Relaxed structures from a DFT study of an O vacancy near the interface of amorphous La2O3 on amorphous HfO2

They can include metastable forms and reference structures, such as a clean host or a free molecule. Learned potentials proposed many of the starting structures, and made any amorphous part.

A periodic cell (Hf40La36O133, charge -2), relaxed in r2SCAN:
209
Lattice="11 0 0 0 11 0 0 0 24.8596" pbc="T T T"
La 1.236 4.737 0.265
O 4.23 6.089 0.292
Hf 9.631 7.17 0.319
O 8.249 2.197 0.363
O 0.548 7.361 0.889
La 7.653 10.636 0.855
O 0.467 10.823 0.863
La 4.389 1.965 1.091
La 7.624 4.335 1.437
O 8.782 8.565 1.416
O 0.307 3.07 1.471
O 9.457 5.716 1.758
O 5.656 8.125 1.811
O 2.731 8.788 2.018
O 5.998 0.527 2.232
O 3.781 3.79 2.395
La 4.114 6.007 2.837
La 0.77 0.772 2.944
O 3.242 0.861 3.147
O 6.421 5.601 3.103
La 4.52 9.764 3.197
La 0.812 7.957 3.315
La 7.686 7.664 3.393
O 9.517 0.162 3.477
O 8.194 3.395 3.522
La 10.6 4.263 3.655
O 1.603 5.861 3.767
La 7.548 1.173 4.018
O 0.964 2.574 4.533
La 3.452 2.79 4.534
O 9.735 7.851 4.463
O 6.617 9.398 4.507
O 1.098 10.028 4.5
O 3.861 8.185 4.963
O 4.31 4.942 5.07
O 5.77 2.235 5.272
La 6.646 4.47 5.271
La 9.885 10.059 5.684
O 7.324 6.645 5.819
O 9.986 4.364 5.855
O 8.47 0.896 6.215
La 2.652 10.481 6.234
La 2.618 6.391 6.313
O 0.682 7.653 6.518
La 5.691 8.233 6.522
La 9.61 6.56 6.62
O 2.819 1.919 6.75
La 0.477 2.624 6.906
O 5.085 10.453 7.124
O 0.571 10.87 7.21
La 6.569 1.222 7.438
O 1.665 4.54 7.623
O 9.111 8.808 7.675
O 3.061 8.724 7.83
O 4.316 5.84 7.904
O 6.467 3.533 7.952
La 3.914 3.5 8.252
La 0.658 8.832 8.548
O 9.636 5.987 8.941
O 5.921 8.122 9.092
O 0.489 2.398 9.333
La 4.364 9.971 9.386
O 7.428 0.227 9.546
O 4.497 1.373 9.544
La 7.707 4.812 9.569
La 8.056 8.919 9.714
La 0.598 4.951 9.928
La 4.006 6.613 9.998
O 1.728 7.092 10.008
O 2.095 10.336 10.022
La 9.724 0.97 10.204
O 2.914 4.071 10.351
O 10.251 9.586 10.415
O 9.037 3.305 10.55
La 2.148 1.463 10.709
O 5.899 4.108 11.144
La 6.177 1.79 11.317
O 3.942 8.584 11.572
O 7.857 5.962 11.721
La 1.334 8.854 11.79
O 8.385 1.148 12.164
O 0.116 1.338 12.201
O 10.833 7.067 12.339
O 7.65 9.533 12.337
O 3.88 1.653 12.357
O 0.97 4.63 12.411
O 4.45 5.903 12.36
La 3.189 3.923 12.799
La 9.634 3.211 12.892
Hf 6.401 5.164 12.852
La 8.715 7.672 13.09
O 2.062 10.722 13.211
Hf 4.268 7.707 13.349
O 7.216 3.301 13.351
O 6.046 0.768 13.606
O 2.256 7.483 13.588
O 6.271 7.203 13.676
Hf 8.062 10.947 13.669
Hf 0.762 6.153 13.828
Hf 3.89 0.379 14.001
O 9.909 9.863 14.087
Hf 0.436 0.568 14.151
O 4.456 9.454 14.413
O 5.25 4.391 14.492
O 9.618 1.502 14.559
O 1.373 2.273 14.611
O 10.614 4.544 14.698
O 7.924 5.802 14.793
O 2.423 5.03 14.874
Hf 6.31 2.453 14.972
O 10.333 7.23 14.997
O 4.219 2.004 15.063
O 7.677 8.982 15.415
O 4.503 7.071 15.483
O 7.513 0.784 15.679
Hf 6.626 7.135 15.757
O 2.758 10.877 15.883
Hf 1.169 3.705 15.97
O 8.092 3.341 16.075
Hf 9.394 5.369 16.145
Hf 9.755 8.915 16.064
Hf 4.17 4.907 16.154
O 0.017 10.957 16.166
Hf 4.001 9.121 16.411
O 5.162 0.038 16.494
Hf 9.29 1.458 16.733
O 0.431 5.662 16.835
O 5.462 3.046 16.87
O 2.949 3.437 16.869
O 8.657 7.142 16.992
O 10.682 2.966 17.115
O 2.288 8.366 17.149
Hf 6.858 10.276 17.107
Hf 3.784 1.515 17.182
O 5.973 5.602 17.237
O 5.799 8.467 17.217
O 8.865 10.406 17.389
Hf 1.455 10.302 17.541
O 3.377 6.053 17.644
O 10.914 8.809 17.701
Hf 7.105 3.675 17.894
O 1.853 1.383 17.973
O 8.773 4.867 18.064
O 7.809 1.78 18.196
Hf 1.421 6.643 18.247
O 3.509 10.325 18.263
O 10.076 1.107 18.837
O 1.444 4.475 18.968
Hf 4.854 6.317 19.009
O 6.239 10.318 19.034
Hf 0.607 2.608 19.138
O 8.469 8.491 19.141
O 4.601 1.686 19.156
Hf 8.88 6.527 19.186
Hf 9.82 10.063 19.341
O 0.95 10.337 19.503
O 10.862 6.829 19.59
O 4.484 4.589 19.835
O 6.863 6.529 19.767
O 7.042 3.47 19.866
O 2.72 6.654 20.044
Hf 4.457 10.771 20.002
O 4.806 8.002 20.149
O 9.992 3.255 20.305
Hf 6.792 8.686 20.251
Hf 8.53 1.814 20.354
O 1.741 2.564 20.817
Hf 5.294 2.84 20.772
Hf 2.446 4.676 20.777
O 10.348 8.898 21.069
O 3.078 9.703 21.145
O 9.064 5.871 21.31
Hf 1.095 10.005 21.427
O 0.66 5.185 21.494
O 5.712 9.978 21.511
O 6.774 1.646 21.558
O 4.126 1.075 21.703
Hf 3.568 7.693 21.839
Hf 10.859 7.007 21.917
O 3.728 3.511 21.994
O 7.628 8.031 21.977
Hf 10.083 4.078 22.261
O 6.129 4.207 22.302
Hf 8.842 9.651 22.315
O 9.059 2.281 22.409
O 1.524 8.14 22.363
O 2.978 5.849 22.543
Hf 7.344 5.983 22.52
O 5.371 6.663 22.747
O 1.131 0.391 22.808
Hf 2.491 1.993 22.8
Hf 4.933 10.665 23.223
O 0.632 3.151 23.33
Hf 7.233 2.577 23.447
O 9.935 8.254 23.419
O 8.375 4.44 23.463
Hf 4.484 4.756 23.576
O 10.581 5.772 23.66
O 3.966 8.74 23.655
O 8.837 10.901 23.78
O 6.003 1.073 24.147
O 3.326 0.566 24.213
O 6.331 9.479 24.223
O 3.067 3.359 24.349
La 10.437 1.469 24.492
O 7.398 6.67 24.484
Hf 5.567 7.677 24.727
O 5.848 3.682 24.775
La 1.81 9.228 24.855

A periodic cell (Hf40La36O133, charge -1, net moment 1 μB), relaxed in r2SCAN:
209
Lattice="11 0 0 0 11 0 0 0 24.8596" pbc="T T T"
La 1.957 9.178 0.066
La 1.232 4.695 0.298
O 4.404 6.138 0.305
Hf 9.675 7.118 0.344
O 8.276 2.163 0.369
O 0.597 7.353 0.86
La 7.615 10.541 0.885
O 0.664 10.802 0.885
La 4.384 1.946 1.093
La 7.605 4.345 1.441
O 0.317 3.025 1.498
O 8.882 8.53 1.451
O 5.897 8.52 1.606
O 9.504 5.648 1.747
O 2.883 8.58 2.05
O 6.015 0.578 2.249
O 3.715 3.799 2.369
La 4.048 6.001 2.838
La 0.764 0.794 2.965
O 3.254 0.834 3.135
O 6.385 5.692 3.053
La 4.561 9.78 3.223
La 0.793 7.968 3.309
O 9.509 0.152 3.437
La 7.702 7.695 3.407
O 8.168 3.453 3.534
La 10.602 4.273 3.676
O 1.583 5.877 3.768
La 7.568 1.214 4.005
O 0.975 2.583 4.545
La 3.46 2.774 4.535
O 9.739 7.841 4.47
O 6.623 9.412 4.513
O 1.11 10.016 4.481
O 4.288 4.941 5.042
O 3.884 8.198 4.995
O 5.771 2.25 5.259
La 6.616 4.499 5.274
La 9.88 10.067 5.689
O 7.328 6.653 5.813
O 10.002 4.367 5.87
O 8.479 0.908 6.201
La 2.659 10.466 6.236
La 2.613 6.401 6.319
O 0.681 7.668 6.521
La 5.695 8.235 6.548
La 9.611 6.563 6.628
O 2.83 1.926 6.747
La 0.485 2.626 6.913
O 5.078 10.464 7.126
O 0.572 10.875 7.193
La 6.569 1.232 7.423
O 1.67 4.553 7.637
O 9.1 8.823 7.664
O 3.062 8.723 7.847
O 6.463 3.547 7.927
O 4.329 5.855 7.888
La 3.909 3.507 8.262
La 0.654 8.844 8.55
O 9.617 6.011 8.947
O 5.914 8.135 9.102
O 0.477 2.403 9.335
La 4.363 9.99 9.393
O 7.415 0.239 9.54
O 4.486 1.393 9.547
La 7.692 4.824 9.561
La 8.054 8.926 9.71
La 0.582 4.959 9.923
La 3.987 6.634 9.983
O 1.709 7.102 10.01
O 2.087 10.347 10.019
La 9.706 0.986 10.2
O 2.893 4.074 10.358
O 10.241 9.609 10.41
O 9.028 3.324 10.549
La 2.13 1.469 10.713
O 5.878 4.119 11.127
La 6.159 1.801 11.312
O 3.923 8.598 11.567
O 7.834 5.974 11.72
La 1.315 8.87 11.786
O 8.37 1.167 12.163
O 0.097 1.347 12.211
O 4.423 5.912 12.349
O 10.804 7.092 12.34
O 7.639 9.548 12.338
O 3.866 1.658 12.361
O 0.938 4.644 12.41
La 3.162 3.934 12.784
Hf 6.373 5.173 12.835
La 9.615 3.228 12.887
La 8.686 7.681 13.094
O 2.044 10.732 13.22
O 7.193 3.317 13.342
Hf 4.241 7.718 13.337
O 6.032 0.778 13.611
O 2.232 7.493 13.581
O 6.239 7.211 13.673
Hf 8.046 10.965 13.661
Hf 0.738 6.17 13.816
Hf 3.874 0.386 14.003
O 9.886 9.879 14.116
Hf 0.418 0.58 14.154
O 4.425 9.456 14.418
O 5.223 4.394 14.483
O 9.6 1.522 14.566
O 1.355 2.285 14.612
O 10.595 4.561 14.707
O 7.901 5.825 14.793
O 2.394 5.041 14.875
Hf 6.29 2.469 14.964
O 10.314 7.237 15.007
O 4.194 2.013 15.067
O 7.648 8.984 15.421
O 4.463 7.07 15.478
O 7.498 0.797 15.681
Hf 6.58 7.131 15.748
O 2.721 10.878 15.9
Hf 1.138 3.717 15.959
O 8.066 3.363 16.066
Hf 4.133 4.904 16.135
Hf 9.371 5.398 16.139
Hf 9.725 8.917 16.075
O 10.994 0.005 16.195
Hf 3.962 9.11 16.411
O 5.127 0.035 16.482
Hf 9.292 1.447 16.724
O 5.446 3.037 16.873
O 2.912 3.436 16.872
O 0.393 5.674 16.877
O 8.65 7.161 17.006
O 10.688 2.943 17.137
Hf 6.837 10.271 17.051
Hf 3.768 1.524 17.175
O 5.939 5.588 17.197
O 2.247 8.365 17.169
O 5.766 8.46 17.215
O 8.834 10.421 17.414
O 3.347 6.048 17.642
Hf 1.433 10.318 17.56
O 10.873 8.867 17.719
Hf 7.095 3.689 17.877
O 1.856 1.369 18.027
O 8.775 4.868 18.058
O 7.846 1.821 18.197
Hf 1.414 6.629 18.279
O 3.492 10.3 18.269
O 10.088 1.09 18.934
O 1.435 4.504 18.994
Hf 4.839 6.286 18.984
O 6.245 10.323 18.989
O 4.609 1.679 19.147
Hf 0.605 2.627 19.141
Hf 8.886 6.513 19.187
O 8.494 8.49 19.163
Hf 9.813 10.043 19.374
O 6.855 6.511 19.619
O 0.924 10.306 19.555
O 10.862 6.92 19.653
O 4.48 4.569 19.834
O 7.042 3.454 19.869
Hf 4.465 10.769 19.963
O 2.723 6.647 20.08
O 4.797 7.964 20.131
Hf 6.752 8.645 20.157
Hf 8.5 1.869 20.325
O 9.993 3.275 20.31
O 1.743 2.588 20.826
Hf 5.29 2.829 20.779
Hf 2.442 4.676 20.81
O 10.278 9.052 21.218
O 3.114 9.673 21.179
O 9.063 5.816 21.294
O 5.756 9.97 21.426
O 0.658 5.201 21.506
Hf 1.145 9.968 21.473
O 6.768 1.638 21.586
O 4.15 1.06 21.678
Hf 3.592 7.657 21.841
O 7.566 7.882 21.831
Hf 10.813 7.017 21.926
O 3.746 3.506 22.009
Hf 10.118 4.043 22.28
O 6.144 4.189 22.313
O 9.095 2.217 22.403
O 1.515 8.122 22.413
Hf 7.363 5.915 22.524
Hf 8.564 9.536 22.494
O 2.986 5.841 22.59
O 5.385 6.639 22.712
O 1.12 0.425 22.752
Hf 2.504 2 22.807
Hf 4.997 10.682 23.138
O 0.659 3.125 23.355
O 9.728 8.099 23.389
Hf 7.272 2.54 23.471
O 8.409 4.38 23.47
Hf 4.517 4.759 23.601
O 10.61 5.737 23.668
O 4.1 8.788 23.652
O 6.666 9.409 23.863
O 9.015 10.785 23.903
O 3.375 0.564 24.155
O 6.064 0.982 24.181
O 3.085 3.369 24.361
La 10.478 1.421 24.542
O 7.431 6.612 24.478
Hf 5.681 7.718 24.661
O 5.859 3.624 24.771

A periodic cell (Hf40La36O133, charge +1, net moment 1 μB), relaxed in r2SCAN:
209
Lattice="11 0 0 0 11 0 0 0 24.8596" pbc="T T T"
La 1.973 9.15 0.114
La 1.269 4.691 0.346
O 4.425 6.128 0.315
O 8.3 2.172 0.361
Hf 9.693 7.081 0.384
O 0.604 7.334 0.896
O 0.688 10.805 0.862
La 7.655 10.557 0.966
La 4.379 1.939 1.112
O 8.866 8.502 1.441
O 0.345 3.012 1.492
La 7.578 4.343 1.479
O 5.896 8.528 1.629
O 9.513 5.601 1.739
O 2.894 8.56 2.075
O 6.02 0.593 2.251
O 3.715 3.806 2.357
La 4.048 6.011 2.87
La 0.747 0.784 2.962
O 3.247 0.843 3.104
O 6.383 5.7 3.068
La 4.56 9.79 3.247
O 9.456 0.136 3.35
La 7.691 7.705 3.436
La 0.821 7.958 3.381
O 8.158 3.458 3.55
La 10.595 4.268 3.688
O 1.587 5.85 3.789
La 7.561 1.226 4.029
O 0.954 2.565 4.538
La 3.442 2.778 4.529
O 9.737 7.845 4.467
O 6.609 9.423 4.527
O 1.102 10.039 4.493
O 3.87 8.182 4.984
O 4.283 4.933 5.053
O 5.748 2.251 5.266
La 6.607 4.499 5.303
La 9.874 10.076 5.696
O 7.326 6.66 5.825
O 9.999 4.375 5.876
O 8.497 0.928 6.202
La 2.607 6.397 6.324
La 2.651 10.476 6.258
O 0.687 7.693 6.486
La 9.613 6.572 6.622
La 5.671 8.221 6.56
O 2.815 1.933 6.746
La 0.466 2.627 6.904
O 5.07 10.456 7.131
O 0.563 10.881 7.208
La 6.56 1.227 7.416
O 1.657 4.569 7.641
O 9.118 8.841 7.648
O 6.464 3.549 7.918
O 4.341 5.856 7.883
O 3.076 8.703 7.855
La 3.912 3.519 8.235
La 0.656 8.841 8.543
O 9.6 6.047 8.952
O 5.922 8.115 9.115
O 0.455 2.42 9.314
La 4.376 9.982 9.398
O 7.396 0.236 9.525
O 4.485 1.401 9.526
La 7.677 4.845 9.535
La 8.063 8.934 9.682
La 0.578 4.968 9.89
La 3.983 6.635 9.973
O 1.704 7.102 10.013
O 2.097 10.342 10.007
La 9.7 0.993 10.156
O 2.877 4.063 10.347
O 10.245 9.619 10.408
O 8.986 3.312 10.512
La 2.138 1.484 10.638
O 5.846 4.152 11.092
La 6.146 1.82 11.263
O 3.924 8.61 11.575
O 7.899 5.873 11.789
La 1.315 8.869 11.769
O 8.361 1.166 12.118
O 0.106 1.396 12.176
O 3.843 1.655 12.345
O 7.614 9.519 12.311
O 0.922 4.657 12.407
O 4.397 5.916 12.354
O 10.801 7.107 12.357
La 9.568 3.29 12.827
La 3.136 3.927 12.755
Hf 6.34 5.156 12.811
La 8.678 7.661 13.08
O 2.031 10.713 13.245
O 7.162 3.306 13.308
Hf 4.239 7.726 13.33
O 6.018 0.772 13.575
O 2.238 7.493 13.584
Hf 8.011 10.957 13.59
O 6.237 7.191 13.669
Hf 0.754 6.168 13.805
Hf 3.868 0.38 13.973
Hf 0.399 0.616 14.066
O 9.864 9.908 14.083
O 4.442 9.462 14.434
O 9.576 1.56 14.496
O 5.222 4.379 14.485
O 1.352 2.278 14.627
O 10.601 4.574 14.733
Hf 6.279 2.454 14.934
O 2.393 5.023 14.884
O 7.917 5.859 14.853
O 10.339 7.27 15.026
O 4.202 1.979 15.074
O 7.671 8.976 15.44
O 4.468 7.079 15.492
O 7.49 0.757 15.65
Hf 6.564 7.127 15.745
O 2.771 10.879 15.932
O 8.056 3.304 16.013
Hf 1.127 3.701 15.973
Hf 9.741 8.979 16.019
Hf 4.12 4.89 16.119
Hf 9.435 5.528 16.141
O 0 0.022 16.152
Hf 3.996 9.107 16.425
O 5.168 0.024 16.541
Hf 9.28 1.472 16.562
O 5.465 3.011 16.872
O 2.913 3.419 16.875
O 0.429 5.674 16.913
O 8.733 7.252 17.072
Hf 6.875 10.252 17.058
Hf 3.795 1.524 17.183
O 10.716 2.835 17.197
O 5.942 5.577 17.187
O 2.265 8.374 17.188
O 5.794 8.449 17.25
O 8.878 10.501 17.446
Hf 1.492 10.35 17.522
O 3.352 6.039 17.641
O 10.874 8.947 17.7
Hf 7.133 3.695 17.811
O 8.784 4.913 18.004
O 1.862 1.353 18.087
O 8.037 1.895 18.206
Hf 1.46 6.636 18.307
O 3.53 10.304 18.3
O 1.439 4.502 19.019
Hf 4.85 6.269 18.967
O 6.327 10.337 19.025
O 4.647 1.692 19.15
Hf 0.602 2.636 19.196
Hf 8.9 6.518 19.193
O 8.506 8.521 19.267
Hf 9.936 9.942 19.287
O 10.125 0.966 19.505
O 1.005 10.184 19.538
O 6.866 6.529 19.585
O 10.864 7.038 19.677
O 7.044 3.511 19.822
O 4.472 4.574 19.838
Hf 4.522 10.8 19.966
O 2.73 6.653 20.088
O 4.793 7.951 20.121
Hf 6.707 8.612 20.17
Hf 8.487 2.026 20.314
O 9.963 3.428 20.273
Hf 5.305 2.857 20.783
Hf 2.458 4.689 20.83
O 1.738 2.618 20.86
O 3.206 9.701 21.245
O 9.074 5.872 21.298
O 10.25 9.305 21.295
O 5.827 9.974 21.443
O 6.815 1.673 21.547
O 0.666 5.248 21.496
Hf 1.236 9.978 21.479
O 4.199 1.082 21.678
O 7.548 7.885 21.821
Hf 10.821 7.028 21.934
Hf 3.624 7.643 21.871
O 3.763 3.517 22.013
Hf 10.16 4.061 22.295
O 6.164 4.199 22.303
O 9.153 2.21 22.374
O 1.519 8.145 22.4
Hf 7.375 5.91 22.538
O 2.99 5.848 22.608
O 1.117 0.474 22.687
O 5.392 6.641 22.71
Hf 8.516 9.475 22.657
Hf 2.527 2.018 22.821
Hf 4.994 10.676 23.145
O 0.693 3.155 23.369
O 8.439 4.374 23.443
O 9.716 8.075 23.404
Hf 7.301 2.53 23.487
Hf 4.539 4.755 23.618
O 10.636 5.756 23.658
O 4.125 8.775 23.676
O 6.708 9.388 23.898
O 9.024 10.802 23.939
O 3.376 0.561 24.135
O 6.088 0.966 24.155
O 3.111 3.372 24.368
O 7.432 6.59 24.483
La 10.514 1.442 24.555
Hf 5.694 7.708 24.703
O 5.885 3.608 24.752

A periodic cell (Hf40La36O133, charge +2), relaxed in r2SCAN:
209
Lattice="11 0 0 0 11 0 0 0 24.8596" pbc="T T T"
La 1.981 9.092 0.135
O 8.321 2.191 0.349
O 4.439 6.12 0.293
La 1.333 4.618 0.437
Hf 9.72 7.003 0.412
O 0.623 7.264 0.927
O 0.728 10.762 0.867
La 4.364 1.938 1.114
La 7.698 10.549 1.059
O 8.872 8.434 1.429
O 0.349 2.956 1.517
La 7.559 4.313 1.5
O 5.892 8.509 1.634
O 9.508 5.546 1.762
O 2.897 8.506 2.095
O 6.001 0.609 2.253
O 3.551 3.838 2.293
La 4.02 6.021 2.856
La 0.699 0.76 2.961
O 3.219 0.839 3.098
O 6.343 5.68 3.058
O 9.342 0.141 3.16
La 4.545 9.787 3.247
La 7.662 7.683 3.444
La 0.796 7.941 3.409
O 8.124 3.453 3.578
La 10.561 4.246 3.72
O 1.543 5.837 3.84
La 7.517 1.226 4.056
O 0.905 2.529 4.549
La 3.383 2.78 4.513
O 9.705 7.854 4.477
O 6.589 9.42 4.514
O 1.036 10.037 4.501
O 4.243 4.929 5.024
O 3.833 8.205 4.993
O 5.691 2.256 5.267
La 6.557 4.498 5.322
La 9.842 10.057 5.726
O 7.301 6.661 5.819
O 9.979 4.365 5.902
O 8.485 0.922 6.2
La 2.575 6.391 6.314
La 2.626 10.473 6.256
O 0.659 7.698 6.485
La 9.588 6.565 6.628
La 5.639 8.218 6.566
O 2.785 1.934 6.735
La 0.44 2.616 6.919
O 5.055 10.459 7.128
O 0.534 10.875 7.218
La 6.535 1.228 7.427
O 1.644 4.572 7.643
O 9.102 8.842 7.648
O 6.447 3.557 7.898
O 4.335 5.864 7.857
O 3.058 8.713 7.86
La 3.896 3.524 8.217
La 0.644 8.835 8.55
O 9.585 6.049 8.959
O 5.906 8.114 9.117
O 0.434 2.435 9.326
La 4.361 9.991 9.399
O 7.378 0.234 9.527
O 4.488 1.413 9.51
La 7.662 4.84 9.524
La 8.044 8.939 9.687
La 0.58 4.982 9.881
La 3.979 6.641 9.956
O 1.701 7.106 10.012
O 2.08 10.355 10.008
La 9.695 0.985 10.153
O 2.871 4.07 10.336
O 10.229 9.611 10.413
O 8.907 3.267 10.503
La 2.133 1.499 10.626
O 5.829 4.167 11.079
La 6.159 1.828 11.249
O 3.92 8.623 11.57
O 7.934 5.818 11.824
La 1.311 8.88 11.769
O 8.366 1.152 12.124
O 0.105 1.417 12.168
O 3.844 1.663 12.334
O 4.388 5.927 12.346
O 7.6 9.498 12.311
O 0.919 4.66 12.404
O 10.805 7.112 12.356
La 3.135 3.933 12.735
La 9.546 3.309 12.813
Hf 6.327 5.149 12.797
La 8.682 7.646 13.076
O 2.029 10.718 13.248
O 7.151 3.302 13.297
Hf 4.24 7.736 13.319
O 6.019 0.773 13.565
O 2.243 7.503 13.583
Hf 7.998 10.941 13.58
O 6.241 7.179 13.66
Hf 0.765 6.171 13.794
Hf 3.869 0.387 13.954
Hf 0.394 0.636 14.044
O 9.867 9.926 14.064
O 4.464 9.474 14.427
O 9.59 1.595 14.499
O 5.225 4.382 14.48
O 1.371 2.281 14.624
O 10.607 4.595 14.746
Hf 6.283 2.446 14.927
O 2.398 5.026 14.879
O 7.938 5.891 14.904
O 10.36 7.292 15.025
O 4.216 1.969 15.076
O 7.691 8.97 15.448
O 4.472 7.098 15.49
O 7.502 0.745 15.643
Hf 6.557 7.139 15.732
O 2.801 10.884 15.933
O 8.05 3.298 16.002
Hf 1.131 3.701 15.962
Hf 9.772 9.01 15.992
O 0.018 0.017 16.14
Hf 4.117 4.89 16.105
Hf 9.48 5.587 16.163
Hf 4.028 9.123 16.417
Hf 9.279 1.499 16.545
O 5.197 0.029 16.567
O 5.465 3.025 16.867
O 2.917 3.42 16.869
O 0.461 5.701 16.931
O 8.81 7.307 17.131
Hf 6.899 10.25 17.073
Hf 3.816 1.534 17.184
O 10.723 2.84 17.2
O 5.941 5.591 17.183
O 2.311 8.386 17.203
O 5.812 8.455 17.26
O 8.909 10.505 17.437
Hf 1.529 10.367 17.505
O 3.347 6.041 17.634
O 10.933 8.933 17.669
Hf 7.134 3.733 17.778
O 8.794 4.95 18.008
O 1.868 1.357 18.087
O 8.025 1.922 18.192
Hf 1.482 6.7 18.297
O 3.55 10.328 18.31
Hf 4.846 6.268 18.948
O 1.45 4.486 19.017
O 6.378 10.336 19.06
O 4.667 1.698 19.152
Hf 0.625 2.653 19.19
Hf 8.914 6.561 19.197
Hf 9.979 9.934 19.21
O 8.501 8.592 19.343
O 10.045 0.943 19.517
O 1.012 10.176 19.53
O 6.873 6.544 19.579
O 10.875 7.11 19.723
O 7.05 3.574 19.798
O 4.48 4.573 19.818
Hf 4.542 10.811 19.977
O 2.72 6.649 20.078
O 4.764 7.959 20.097
Hf 6.671 8.578 20.19
Hf 8.498 2.124 20.27
O 9.991 3.457 20.277
Hf 5.333 2.864 20.774
Hf 2.491 4.676 20.807
O 1.751 2.596 20.859
O 9.098 5.88 21.297
O 10.077 9.619 21.308
O 3.196 9.731 21.251
O 6.872 1.664 21.482
O 0.687 5.182 21.493
Hf 1.205 9.998 21.482
O 5.867 9.965 21.454
O 4.251 1.085 21.688
O 7.586 7.898 21.819
Hf 10.872 6.917 21.949
Hf 3.619 7.653 21.866
O 3.78 3.517 21.992
Hf 10.193 4.003 22.336
O 6.179 4.184 22.294
O 9.178 2.176 22.369
O 1.478 8.166 22.362
Hf 7.389 5.894 22.517
O 2.995 5.857 22.585
O 1.146 0.472 22.708
O 5.407 6.641 22.674
Hf 2.554 2.008 22.817
Hf 8.585 9.388 22.79
Hf 5.015 10.666 23.164
O 0.721 3.119 23.401
O 8.45 4.36 23.416
O 9.819 8.045 23.429
Hf 7.325 2.514 23.489
Hf 4.554 4.753 23.605
O 10.665 5.699 23.668
O 4.131 8.758 23.671
O 6.723 9.374 23.92
O 9.041 10.771 24.024
O 3.406 0.56 24.141
O 6.119 0.961 24.138
O 3.14 3.361 24.345
O 7.456 6.583 24.451
La 10.538 1.409 24.579
O 5.892 3.602 24.744
Hf 5.714 7.7 24.701
